formula; symmetry; functional; result
Na5 O6 Os1; C2/m; r2SCAN shifted to the HSE06 gap; "long-wavelength refractive index 2.47; ion-clamped dielectric constant 6.09; zero-frequency electronic birefringence Δn(0) 0.610; birefringence (λ = 589 nm) 2.078; direct absorption edge (α = 1 μm⁻¹) 1.49 eV; calculated offset of the absorption onset above the band gap 0.07 eV"
Nb2V3Fe; R-3m; r²SCAN; net magnetization 0.00 Bohr magnetons per atom
La4 Sb5 Y1; I4/m; r2SCAN+rVV10; "imaginary part of the interband dielectric function at 3 eV 11; imaginary part of the interband dielectric function at 5 eV 10"
C1 Mn6 N1 Sn2; P4/mmm; r²SCAN; "real dielectric function ε_1(633 nm) -0.70; imaginary permittivity ε″ at 633 nm 17"
Hf4 Ir5 Zn1; P4/mmm; r²SCAN; "Fermi-level DOS including spin-orbit effects 0.53 per eV per atom; cohesive energy per atom with spin-orbit coupling (SOC) 6.63 eV atom⁻¹"
Al1 Mn1 Nb1; Imma; r²SCAN; "number of 4d electrons per niobium atom in filled states 4.4; Nb 4d-band center vs. E_F (occupied states) -1.80 eV; number of 3d electrons per manganese atom in filled states 5.6; Mn 3d-band center vs. E_F (occupied states) -2.98 eV; number of 3p electrons per aluminum atom in filled states 2.5; Al 3p-band center vs. E_F (occupied states) -3.27 eV"
FeTi(PO4)2; P1; r2SCAN+U; "average Bader volume of Fe 10.4 Å3; average Bader volume of Ti 6.8 Å3; average Bader volume of P 2.8 Å3; average Bader volume of O 15.3 Å3"
Cu1 O1 Sc1 Se1; P2221; r2SCAN shifted to the HSE06 gap; "n_a(589 nm) 2.71; refractive index along the b axis at 589 nm 2.69; refractive index along the c axis at 589 nm 2.68"